First-principles data

According to r²SCAN, NbCd2Ag [P4/mmm] has a mass density of 9.473 g/cm³, an average nearest-neighbor distance ⟨dNN⟩ of 2.906 Å, an a-axis length of 2.906 Å, a unit-cell edge length c of 8.836 Å and an average nearest-neighbor distance at the 12-coordinate Cd site of 2.980 Å.